{"compound": "lonsdaleite (carbon)", "system": "-2% equibiaxial strain in (0001)", "method": "HSE06@PBE", "calculated smallest valence-to-conduction band gap at the same k-point [eV]": 6.222, "experiment": "unstrained C (diamond, Fd-3m): smallest direct gap = 7.2 eV (298 K)"}
{"compound": "Zn6MoWN8", "space_group": "Pm, monoclinic", "method": "HSE06@PBE", "calculated smallest valence-to-conduction band gap at the same k-point [eV]": 3.968}
{"compound": "GaAlN2", "space_group": "P3m1, trigonal", "system": "uniaxial [0001] strain of +2%, laterally clamped", "method": "GW (G₀W₀@PBE)", "calculated smallest valence-to-conduction band gap at the same k-point [eV]": 3.886}
{"compound": "AlAsS2Se2", "space_group": "P-4, tetragonal", "system": "uniaxial strain ∥ [110]: -2%", "method": "SCAN", "calculated smallest valence-to-conduction band gap at the same k-point [eV]": 1.421}
{"compound": "InGaS2", "system": "sheet, -1.5% uniaxial strain in its plane, at right angles to a shortest lattice vector", "method": "PBE0@PBE", "calculated smallest valence-to-conduction band gap at the same k-point [eV]": 3.843}
{"compound": "BaCaH4", "space_group": "Pmn2_1, orthorhombic", "method": "HSE06", "calculated smallest valence-to-conduction band gap at the same k-point [eV]": 4.085}
{"compound": "Rb4Au6S5", "space_group": "P31m", "system": "on the lattice of Cs4Au6S5", "method": "PBEsol", "calculated smallest valence-to-conduction band gap at the same k-point [eV]": 2.295}
{"compound": "SnS2", "space_group": "Fd-3m", "method": "LDA", "calculated smallest valence-to-conduction band gap at the same k-point [eV]": 1.078, "experiment": "SnS2 (CdI2 type (C6), P-3m1): smallest direct gap = 2.88 eV (direct transition, optical absorption)"}